First-principles data

In2W2O5 [Pbca, no. 61]; DFT (r2SCAN); total magnetic moment per atom 0.00 μ_B/atom
NaSmS2 [R-3m]; GW (G0W0 from HSE06) (remark: 4f levels left out); calculated E_gap 4.09 eV
BaCoZnAs2 [Imma, no. 74]; DFT (r2SCAN); total magnetic moment per atom 0.00 μ_B/atom
Cd3InCr8AsS15 [Pm, no. 6], (100) surface plane; DFT (r2SCAN) (remark: may be polar); surface formation energy 0.93 J/m^2
Y2BeO4 [Pnma, no. 62]; DFT (r2SCAN); mass per unit volume 4.58 g cm⁻³; energy above the convex hull of competing phases 29 meV atom⁻¹; cohesive energy (E_coh) 6.93 eV/atom
cadmium orthoborate (Cd3(BO3)2) [R-3c, no. 167]; G0W0 with spin-orbit coupling; calculated E_gap 3.82 eV
Sc3B4C [C2/m]; DFT (r2SCAN) (remark: the magnetic order is undecided); largest local moment 0.05 μ_B; μ_0M_s 0.01 T; modulus of the electron spin polarization P(EF) 0.00 %
BaZrO2 [P4mm, no. 99]; DFT (r2SCAN); mass per unit volume 5.45 g cm⁻³; energy above the convex hull of competing phases 47 meV atom⁻¹; cohesive energy (E_coh) 6.30 eV/atom; total density of states (TDOS) at EF 0.17 per eV per atom
TaNb2Se5 [P2_1/c, no. 14]; r2SCAN+rVV10 (remark: the magnetic order is undecided); largest local moment 1.04 μ_B; μ_0M_s 0.00 T; modulus of the electron spin polarization P(EF) 0.00 %; E(lowest non-FM order) − E(FM) -4 meV per magnetic atom
SnTeO4 [C2, no. 5]; r2SCAN+rVV10; formation energy -1.52 eV/atom
CoPd5Pb4Se4 [P2/m]; DFT (r2SCAN); atomic volume 21.4 A^3/atom
Cu2Sn2O5 [P-1]; r2SCAN+rVV10; atomic volume 14.0 A^3/atom
La2TbScO6 [P21/m], no spin; r2SCAN+U; mass per unit volume 6.64 g cm⁻³
CoNi5Si3 [Pnma, no. 62]; DFT (r2SCAN); formation energy -0.49 eV/atom
Zn4P2S [P4_32_12, no. 96], (102) surface plane; r2SCAN+rVV10; surface formation energy 0.85 J/m^2
Sr3RuSb3 [P6_3/mcm, no. 193]; DFT (r2SCAN); calculated E_gap 0.00 eV
YThCo2 [I4_1md, no. 109]; DFT (r2SCAN); atomic volume 20.9 A^3/atom
CrNb15O13 [P4/mmm, no. 123]; DFT (r2SCAN); formation energy -1.95 eV/atom
VSCl [Cc], transition: Curie; HSE06 fit to orders, Monte Carlo; TC from Jij fitted to HSE06 energies of spin configurations 161 K
Zr2TiO6 [Pc]; DFT (r2SCAN); atomic volume 11.3 A^3/atom
Pd6B [C2/c, no. 15]; DFT (r2SCAN); atomic volume 14.0 A^3/atom
Pd2AuGaO5 [P2_1/m, no. 11]; r2SCAN+rVV10; calculated E_gap 0.00 eV
Zn3GaN3 [R3m, no. 160], (01-15) surface plane; DFT (r2SCAN); surface formation energy 1.35 J/m^2
defect chalcopyrite cadmium gallium telluride, start: r²SCAN; GW (G0W0 from r2SCAN); calculated E_gap 2.19 eV
CaAg4O3 [P-3m1, no. 164]; DFT (r2SCAN); mass per unit volume 7.54 g cm⁻³; energy above the convex hull of competing phases 100 meV atom⁻¹; cohesive energy (E_coh) 3.59 eV/atom; total density of states (TDOS) at EF 0.39 per eV per atom
La2Zn2BN3 [Immm, no. 71]; DFT (r2SCAN); formation energy -1.06 eV/atom
W2Al4Si [C2/m, no. 12]; DFT (r2SCAN); formation energy -0.20 eV/atom
MnSnO3 [R3c]; DFT (r2SCAN); largest local moment 4.11 μ_B; μ_0M_s 0.00 T; E(lowest non-FM order) − E(FM) -32 meV per magnetic atom
Ca3Co3Fe2O12 [Ia-3d, no. 230]; r2SCAN+U; largest local moment 3.83 μ_B; μ_0M_s 0.25 T
NbCuSiSb [P4/nmm, no. 129]; r2SCAN+rVV10; formation energy -0.35 eV/atom
Tb2FeNiC2 [P4_2/mcm, no. 132]; DFT (r2SCAN); mass per unit volume 8.13 g cm⁻³
MnFe2IrB2 [I41md]; DFT (r2SCAN) (remark: not an altermagnet, but too close in energy to one to be ranked); current spin polarization along the optimal direction 0.00 %; maximum altermagnetic spin splitting 0.00 eV; average altermagnetic spin splitting 0.000 eV